With r2SCAN, we obtain for Ir₂Pd₃ (space group No. 166) an absorption of a small sphere in water (400 to 700 nm) of 9.6 μm²/μm³ and an absorption of a small sphere in water (700 to 1350 nm) of 1.7 μm²/μm³.